Q: What does GGA-PBEsol give for the Mo adatom on the terminating Al layer of the C2/m Al8Mo3(201) slab (most stable displacive 1×1 reconstruction found, indexed in the β = 101° cell) (remark: not checked against measurements; a lower form of the defect may exist; this form of the face wouldn't be stable in equilibrium)?
A: The E_f,eff (300 °C, stoichiometric bulk reference) is 0.90 eV.